Calculated properties

Task: estimate the r2SCAN+rVV10 with HSE06 band edges result for a HfSe3(001)/La2GeI2(0001) heterostructure.
Answer: valence band offset of HfSe3 with respect to La2GeI2 -0.62 eV and conduction band offset of HfSe3 with respect to La2GeI2 -0.43 eV

Q: What does a dielectric-dependent hybrid+SOC give for NaSbO3/SrGeO3 on NaSbO3(001)?
A: The valence band offset of NaSbO3 with respect to SrGeO3 is -1.012 eV, the calculated bandgap of NaSbO3 is 3.815 eV and the calculated bandgap of SrGeO3 is 2.413 eV.

Task: estimate the r2SCAN result for an a-Mg0.7La0.3O1.15/4H-SiC gate stack (remark: a learned potential made the glass).
Answer: mass density of the insulator 4.277 g/cc and ion-clamped dielectric constant of the insulator 3.380

Task: estimate the r2SCAN result for RhSi on ZnSe(110).
Answer: interface energy 1.61 J m⁻²

Q: What does r2SCAN give for Co deposited on a-ZrO2 (remark: a learned potential made the glass; this method failed a lab check: effective work function on HfO₂)?
A: The effective metal work function is 4.368 eV.

Q: What does r2SCAN+rVV10 with HSE06 band edges give for a GaSb(110)/cubic GaN(110) heterostructure?
A: The valence band offset of GaSb with respect to GaN is 2.15 eV and the conduction band offset of GaSb with respect to GaN is -0.24 eV.

Q: What does HSE06 give for an interfacial Pb_Ge or Pb_Si defect in the Ge/Si(110) heterostructure (areal density 1.59 × 10¹⁴ cm⁻²)?
A: The relative energy E_rel on an interior Si lattice site (main interface site taken as zero) is 0.00 eV, the energy at the substitutional site in the third Si atomic layer relative to the main interface site is 0.00 eV, the E_rel (substitutional, Ge atomic layer 2, main interface site = 0) is 0.02 eV and the relative energy E_rel on an interior Ge lattice site (main interface site taken as zero) is 0.02 eV.

Q: What does r2SCAN with HSE06 band edges give for the Fe5Si3/Ge(111) contact?
A: The electron barrier height is 0.72 eV and the hole barrier height is -0.07 eV.

Q: What does r2SCAN give for the RhGe/O-terminated diamond(111) contact?
A: The interface energy is -2.15 J m⁻².

Task: estimate the r2SCAN+rVV10 with HSE06 band edges result for monolayer PtTe2 on TiC(100) (remark: this method failed a lab check: a barrier's change between two contacts, against spectra).
Answer: electron barrier height 0.653 eV and hole barrier height -0.002 eV

Q: What does r2SCAN+rVV10 give for LaMg2(100) with a Mo2N(001) overlayer?
A: The W_sep is 2.68 J m⁻², the minimum distance across the interface d_min is 2.06 angstrom and the work function of Mo2N minus that of LaMg2 is 0.14 eV.

Q: What does r2SCAN give for interfacial antimony impurity on silicon lattice sites, HfSi2(010) on Si(001) (areal density 1.69 × 10¹⁴ cm⁻²) (remark: an idealized interface; this method failed its lab check)?
A: The Φ_Bn is 0.10 eV and the Φ_Bp is 0.68 eV.

Q: What does r2SCAN give for crystalline V3Pt deposited on a-ZrO2, interfacial oxygen 7 nm⁻² (remark: a learned potential made the glass)?
A: The work function of the metal surface exposed by separating the interface is 5.307 eV and the work of separation with slabs frozen at the interface geometry is 2.900 J m⁻².

Task: estimate the r2SCAN+rVV10 with HSE06 band edges result for P63/mmc MoS2(0001) on R-3m AgInO2(11-20).
Answer: valence band offset of MoS2 with respect to AgInO2 -0.04 eV and conduction band offset of MoS2 with respect to AgInO2 -0.21 eV

Task: estimate the r2SCAN+rVV10 result for PtO2(110) with a Sb(0001) overlayer (remark: this method failed a lab check: work of separation).
Answer: W_sep 1.64 J m⁻²

Task: estimate the r2SCAN+rVV10 with HSE06 band edges result for P-3m1 ZrTe2(0001) on Pnma YAlO3(110) (remark: this method failed a lab check: a barrier's change between two metals on one substrate).
Answer: electron barrier height 4.62 eV and hole barrier height 2.74 eV